DFT results

1. BeMoO$_4$ (beryllium molybdate) (#82): G₀W₀@r²SCAN calculated excess of the least direct gap over the band gap by G0W0, before the exciton 0.16 eV
2. Y(BH4)Br2 (Imm2): G₀W₀@r²SCAN calculated excess of the least direct gap over the band gap by G0W0, before the exciton 0.21 eV
3. 3.65 Å phase (MgSi(OH)$_6$) (#4): G₀W₀@r²SCAN calculated excess of the least direct gap over the band gap by G0W0, before the exciton 0.11 eV
4. monoclinic GaAlO$_3$ (#12): G₀W₀@r²SCAN calculated excess of the least direct gap over the band gap by G0W0, before the exciton 0.13 eV
5. H$_2$SiO$_2$ (#92): G₀W₀@r²SCAN calculated excess of the least direct gap over the band gap by G0W0, before the exciton 0.00 eV
6. ZnNH (zinc imide) (#31): G₀W₀@r²SCAN calculated excess of the least direct gap over the band gap by G0W0, before the exciton 0.00 eV
7. BeSiO$_3$ (#72): G₀W₀@r²SCAN calculated excess of the least direct gap over the band gap by G0W0, before the exciton 0.19 eV
8. LiClO4·H2O (P1): G₀W₀@r²SCAN calculated excess of the least direct gap over the band gap by G0W0, before the exciton 0.32 eV
9. BaTh2PN5 (I4/mcm): G₀W₀@r²SCAN calculated excess of the least direct gap over the band gap by G0W0, before the exciton 0.07 eV
10. NaCdCl$_3$ (#148): G₀W₀@r²SCAN calculated excess of the least direct gap over the band gap by G0W0, before the exciton 0.08 eV
11. K2Ta3Cl9 (C2/m): G₀W₀@r²SCAN calculated excess of the least direct gap over the band gap by G0W0, before the exciton 0.05 eV
12. CdAlCl$_4$ (#147): G₀W₀@r²SCAN calculated excess of the least direct gap over the band gap by G0W0, before the exciton 0.29 eV